First-principles data

magnesium iridium silicide (MgIr2Si) (space group Cmcm, orthorhombic) by DFT-r2SCAN -> unsigned quadrupole coupling constant (QCC) of Ir 83.6 MHz, highest nuclear quadrupole resonance frequency of iridium 45.3 MHz
Ti-Pd-Pt compound Ti2Pd3Pt3 (space group P6_3/mmc, hexagonal) by DFT-r2SCAN -> zz component of the Pt electric-field-gradient tensor in its principal axis system 9.15 ×10²¹ V/m², asymmetry parameter η of the Pt EFG tensor 0.22
Ti-Rh-Pt-Al compound Ti2RhPtAl2 (space group P-6m2, hexagonal) by DFT-r2SCAN -> zz component of the Pt electric-field-gradient tensor in its principal axis system 22.7 ×10²¹ V/m², asymmetry parameter η of the Pt EFG tensor 0.01
KCu4AsS4 (space group P2_1, monoclinic), single point on the r2SCAN geometry by G0W0 and the Wannier-Mott model, for the lowest exciton, which may be dark or indirect (remark: with the binding by the Wannier–Mott model) -> calculated Eg^opt 2.14 eV
Co-Ni-Pt compound CoNiPt2 (space group Pmmm, orthorhombic) by r²SCAN + SOC -> theoretical limit of the magnetic energy product (BH)_max 137 kJ/m³
zinc indium fluoride (ZnInF6) (space group R-3, rhombohedral) by DFT-r2SCAN -> square root of the per-axis mean-square displacement (MSD) of Zn at 298 K 0.093 Å, square root of the per-axis mean-square displacement (MSD) of In at 298 K 0.097 Å, square root of the per-axis mean-square displacement (MSD) of F at 298 K 0.129 Å
Ta-Ru-Pt compound Ta3Ru2Pt (space group Pmma, orthorhombic) by DFT-r2SCAN -> asymmetry parameter η of the Ru EFG tensor 0.66, zz component of the Pt electric-field-gradient tensor in its principal axis system 19.5 ×10²¹ V/m², asymmetry parameter η of the Pt EFG tensor 0.19
thallium manganese vanadium selenide (Tl2Mn2VSe4) (space group C2/m, monoclinic) by r²SCAN + SOC -> magnetocrystalline anisotropy constant 0.015 MJ/m³, E_MCA 0.0070 meV per magnetic atom